HSE06+D3 run on Ge2H6Zn in P21/c finished: mean atomic volume = 14.3 A^3/atom
DFT-r2SCAN run on tetragonal LaSb₂ in P4/nmm, no. 129 finished: mean atomic volume = 30.8 A^3/atom